{"compound": "LuLaO2", "space_group": "R-3m", "method": "PBEsol", "volume [Å³/atom]": 14.5}